BiHF2 in P4/mmm / DFT (PBEsol) / formation energy -1.4 eV/atom
NiCo<sub>2</sub>Fe<sub>3</sub> in P-3m1 / DFT (PBE) / formation energy 0.0 eV/atom
PbCdTe2 in P-6m2 / rev-vdW-DF2 / formation energy -0.1 eV/atom
MgCuN in F-43m / DFT (PBEsol) / formation energy -0.1 eV/atom